DFT results

At the HSE level, interstitial Rh in 4H-SiC (P63mc) (4H polytype, charge +1, spin 1, about C3v symmetry, nucleus: Rh with 6 Si at 2.17 to 2.58 Å and 6 C at 2.18 to 2.33 Å, part of the defect and with the most spin) (remark: transition-metal guests' couplings missed their lab check; the ground state is unsure; the orbital term is left out, and may be large) shows a ¹⁰³Rh principal hyperfine coupling of smallest magnitude of 47.0 MHz, a rhodium-103 principal hyperfine constant of middle magnitude of 47.0 MHz, a principal component of the ¹⁰³Rh A tensor largest in absolute value of 48.4 MHz and a core-polarisation contribution to A$_{iso}$(Rh-103) of 12.1 MHz.